First-principles data

| compound | case | functional | remark | ¹⁷O quadrupolar coupling constant C_Q [MHz] | electric field gradient asymmetry parameter |
|---|---|---|---|---|---|
| amorphous InGaZnO4 | O atom (bonded to 2 In, 1 Ga and 1 Zn; 3.04 Å from the defect) at an O vacancy holding one H (charge -1; as H on metal; the missing O was bonded to 1 In and 3 Ga; nearest metals Ga at 2.0 Å, Ga at 2.2 Å, Ga at 2.5 Å, In at 2.5 Å and In at 2.9 Å) | r2SCAN meta-GGA | such values missed their lab check; a learned potential made the glass; metals trap two of the electrons, and in HSE06 such forms are almost never as stable as charge +1 | 3.63 | 0.76 |